Calculations on the band of the symmetric C-H stretch of CH3 bonded to N (4 modes per cell) at the reacting site before the step O-Hf(C5H5)(NMe2)2* → O-HfH(C5H5)(NMe2)* + MeN=CH2 (earlier: HfCp(NMe2)3 binds at O-H and loses NMe2 as HNMe2) on SiO2(101) (α-cristobalite, 4.9 single silanols/nm²) (in-plane cell area of 1.6 nm²) with GGA-PBEsol (remark: not checked against measurements) yield a per-cell infrared absorption intensity for light polarized normal to the surface of 40 km/mol.